Simulation summary

Formula, Space group, Case, Functional, Remark, Result
monoclinic HfO2, P21/c, C on Hf's site, r2SCAN with HSE06 band edges, -, transition level above valence band (+1/0) 1.00 eV; transition level below conduction band (+1/0) 4.68 eV; transition level above valence band (0/-2) 4.13 eV; transition level below conduction band (0/-2) 1.56 eV; transition level above valence band (-2/-4) 4.77 eV; transition level below conduction band (-2/-4) 0.92 eV
HfV2O7, Pa-3, Mo on V's site, HSE06 hybrid DFT, further charges may be stable, transition level above valence band (+1/0) 3.46 eV; transition level below conduction band (+1/0) 0.68 eV
BeMgO2, "Pna21, no. 33", magnesium-site terbium, r2SCAN with HSE06 band edges, further charges may be stable; 4f levels left out, transition level above valence band (+1/0) 5.92 eV; transition level below conduction band (+1/0) 0.63 eV
petedunnite (CaO6Si2Zn), "C2/c, no. 15", calcium-site lithium, HSE06 hybrid DFT, further charges may be stable, transition level above valence band (0/-1) 0.63 eV; transition level below conduction band (0/-1) 5.54 eV
Cu3La3Sb4, "I-43d, no. 220", lanthanum-site magnesium, r2SCAN with HSE06 band edges, -, transition level above valence band (0/-1) 0.02 eV; transition level below conduction band (0/-1) 0.51 eV
beta-Cs2I4O11, -, interstitial hydrogen, HSE06 hybrid DFT, -, transition level above valence band (+1/-1) 2.69 eV; transition level below conduction band (+1/-1) 1.64 eV
α-SnO, P4/nmm, Ga on Sn's site, HSE06 hybrid DFT, -, transition level above valence band (+1/0) 0.16 eV; transition level below conduction band (+1/0) 0.45 eV; transition level above valence band (0/-1) 0.23 eV; transition level below conduction band (0/-1) 0.39 eV
As4BeGe2Zn, "I-42m, no. 121", zinc-site lithium, HSE06 hybrid DFT, -, transition level above valence band (0/-1) 0.02 eV; transition level below conduction band (0/-1) 0.44 eV
alpha-quartz O2Si, "P3221, no. 154", oxygen-site nitrogen next to oxygen-site nitrogen, HSE06 hybrid DFT, the host may rearrange around N_O–N_O(+3); N_O–N_O(+3) may not be converged; the host may rearrange around N_O–N_O(+2), transition level above valence band (+3/+2) 0.68 eV; transition level below conduction band (+3/+2) 7.10 eV
ordered Mg0.2Cd0.8Se, "I-4, no. 82", magnesium-site lithium, DD-RSH-CAM, -, transition level above valence band (+1/-1) 0.65 eV; transition level below conduction band (+1/-1) 1.86 eV
L-FOSb, -, antimony-site tin, HSE06 hybrid DFT, further charges may be stable, transition level above valence band (+1/-1) 1.28 eV; transition level below conduction band (+1/-1) 2.91 eV
CuLiO, "I4/mmm, no. 139", copper on the lithium site, r2SCAN with HSE06 band edges, -, transition level above valence band (+1/0) 0.02 eV; transition level below conduction band (+1/0) 2.28 eV; transition level above valence band (0/-1) 2.28 eV; transition level below conduction band (0/-1) 0.01 eV
C2CaN2S2, "C2/c, no. 15", calcium-site europium, HSE06 hybrid DFT, -, transition level above valence band (+1/0) 0.92 eV; transition level below conduction band (+1/0) 3.68 eV
Be2MgS3, "Cc, no. 9", magnesium-site lithium, DD-RSH-CAM, -, transition level above valence band (+1/-1) 1.16 eV; transition level below conduction band (+1/-1) 3.71 eV
YScO2Se, P21/m, "N on O's site, site 2e at 0.97 0.25 0.1", r2SCAN with HSE06 band edges, further charges may be stable, transition level above valence band (+1/-1) 0.43 eV; transition level below conduction band (+1/-1) 2.82 eV
chalcopyrite AgGaSe2, -, silver self-interstitial, r2SCAN with HSE06 band edges, -, transition level above valence band (+1/0) 1.39 eV; transition level below conduction band (+1/0) 0.01 eV
ordered Ga0.25Al0.75N, "Cm, no. 8", "missing aluminum atom, at (0.75, 0, 0.08), Wyckoff 2a", HSE06 hybrid DFT, -, transition level above valence band (-2/-3) 2.75 eV; transition level below conduction band (-2/-3) 2.14 eV
ordered Hf0.75Zr0.25S2, "R-3m, no. 166", hafnium self-interstitial, HSE06 hybrid DFT, further charges may be stable, transition level above valence band (+1/0) 1.59 eV; transition level below conduction band (+1/0) 0.11 eV
Mg2SiO4, Cmc21, "Al on Mg's site, site 4a at 0 0.36 0.17", HSE06 hybrid DFT, -, transition level above valence band (+1/-1) 5.74 eV; transition level below conduction band (+1/-1) 1.01 eV
beta-Ba2O4Ti, -, missing titanium atom, HSE06 hybrid DFT, -, transition level above valence band (+4/+3) 0.44 eV; transition level below conduction band (+4/+3) 5.32 eV; transition level above valence band (+3/+2) 0.68 eV; transition level below conduction band (+3/+2) 5.09 eV; transition level above valence band (+2/+1) 1.61 eV; transition level below conduction band (+2/+1) 4.16 eV
wolframite-type InO4V, -, indium self-interstitial, r2SCAN with HSE06 band edges, further charges may be stable, transition level above valence band (+3/+2) 2.08 eV; transition level below conduction band (+3/+2) 0.95 eV
C21H14BrClN2, P-1, O on Cl's site, HSE06 hybrid DFT, -, transition level above valence band (0/-1) 2.27 eV; transition level below conduction band (0/-1) 1.75 eV
α-Bi2O5Se, -, oxygen self-interstitial, HSE06 hybrid DFT, further charges may be stable, transition level above valence band (0/-2) 2.48 eV; transition level below conduction band (0/-2) 1.58 eV
diamond-cubic Ge, "Fd-3m, no. 227", substitutional tin dopant next to a substitutional nitrogen dopant, HSE06 hybrid DFT, -, transition level above valence band (+1/0) 0.35 eV; transition level below conduction band (+1/0) 0.40 eV; transition level above valence band (0/-1) 0.46 eV; transition level below conduction band (0/-1) 0.29 eV